rev-vdW-DF2 run on ordered Hf0.5Zr0.5S1.25Te0.75 in P1, No. 1, neutral S-site vacancy (VS) (site 2 of 5), supercell size: 24 atoms, reference: pure elements finished: formation energy = 4.14 eV
rVV10 run on C2 Nb2 Zr1 in Immm, No. 71, (1 0 0) surface, t_film = 9.7 Å finished: work function = 3.72 eV